DFT results

Within r²SCAN, a nanosheet of Pb2STe is found to have a reciprocal of the direction-averaged inverse hole effective mass of 0.433 m₀.
Y2AlGaO6 (space group P21/c) was studied in GGA-PBEsol, where its reciprocal of the direction-averaged inverse hole effective mass equals 1.148 m₀ and its ΔH_mix relative to YGaO3 (Pnma) and YAlO3 (Pnma) equals 3.837 meV atom⁻¹.
Sr3In3SnGe2H3 (space group R3) was studied in GGA-PBEsol, where its reciprocal of the direction-averaged inverse hole effective mass equals 0.321 m₀, its Hill shear modulus equals 31.25 GPa, its modulus of elasticity (Hill average) equals 75.78 GPa, its largest normal-mode wavenumber at the simulation cell's Brillouin-zone center equals 1082 1/cm, its ΔH_mix relative to SrInGeH (P3m1) and SrInSnH (P3m1) equals 2.104 meV atom⁻¹ and its polycrystalline Poisson's ratio ν (Hill average) equals 0.212.
Within WC, CsIBr (space group Cm) (remark: doubtful) is found to have a reciprocal of the direction-averaged inverse hole effective mass of 1.360 m₀.
Within GGA-PBEsol, CaMg3O8 (space group R-3) is found to have a reciprocal of the direction-averaged inverse hole effective mass of 1.646 m₀ and a ΔH_mix relative to MgO2 (Pa-3) and CaO2 (Pa-3) of 12.21 meV atom⁻¹.
Within GAM, TiMn2O6 (space group P-31m) (remark: not the ground state) is found to have a reciprocal of the direction-averaged inverse hole effective mass of 1.030 m₀ and a maximum spin magnetic moment on a single atom of 2.945 μ_B.
Mg2CdHgTe4 (space group P3m1) was studied in r²SCAN, where its reciprocal of the direction-averaged inverse hole effective mass equals 0.240 m₀.
Within GGA-PBEsol, Tl2HfBr2I4 (space group C2/m) is found to have a reciprocal of the direction-averaged inverse hole effective mass of 0.848 m₀.